First-principles data

Within optB86b-vdW on r2SCAN geometries, Zr in solid solution in HfB$_{2}$ (hafnium diboride) (P6/mmm) (rich limits set by the pure elements or spontaneous vacancies, ignoring other compounds) (remark: the same calculation in r2SCAN missed its lab check; may not be converged with the cell's size; this route is in doubt) is found to have an equilibrium activation energy for diffusion by the Hf vacancy mechanism, relative to its most stable site (Hf-rich limit) of 11.28 eV and an equilibrium activation energy Q for diffusion via Hf vacancies in the B-rich limit, measured from its lowest-energy site of 8.16 eV.

Ca in solid solution in HfN (hafnium(III) nitride) (Fm$\bar{3}$m) (rich limits set by the pure elements or spontaneous vacancies, ignoring other compounds) was studied in DFT (r2SCAN) (remark: this method missed its lab check), where its equilibrium activation energy for diffusion by the Hf vacancy mechanism, relative to its most stable site (Hf-rich limit) equals 5.62 eV and its equilibrium activation energy Q for diffusion via Hf vacancies in the N-rich limit, measured from its lowest-energy site equals 4.73 eV.